{"compound": "Mn4Pt2CuAg", "space_group": "C222", "system": "+3% biaxial strain in the (001) plane", "method": "DFT (PBEsol)", "longest Ag bond length in the first coordination shell [Å]": 2.772, "strain perpendicular to the (001) plane [%]": -1.490}
{"compound": "monoclinic Co3RuAg6Cu6", "space_group": "Pm", "system": "uniaxial [100] strain of -0.5%", "method": "DFT (PBEsol)", "longest Ag bond length in the first coordination shell [Å]": 2.825, "average transverse strain [%]": 0.171}
{"compound": "monoclinic Ag2Sb2SeS5", "space_group": "Cm", "system": "under 6 GPa pressure", "method": "r2SCAN meta-GGA", "longest Ag bond length in the first coordination shell [Å]": 2.826, "relative volume variation [%]": -15.12}